First-principles data

Within r2SCAN+rVV10, a (11-20)-oriented surface of La2 O6 U1 [No. 164] (5.9 Å film) is found to have a calculated minimum direct band gap of 1.879 eV.
TiAl2Cu2 [R-3m] was studied in EAM (force field), where its highest phonon frequency at q = 0 for the cell used in the calculation equals 252.0 cm^-1.
MgPbS2 [R-3m] was studied in GGA-PBEsol (remark: without LO-TO splitting), where its highest Γ-point phonon frequency equals 260 cm^-1.
Cu2 Hf1 S1 Se2 [No. 11] was studied in HSE (remark: doubtful: it includes the strain energy of another functional's geometry), where its mixing energy relative to Cu2HfS3 and Cu2HfSe3 in the P21/m structure equals -1.971 meV/atom.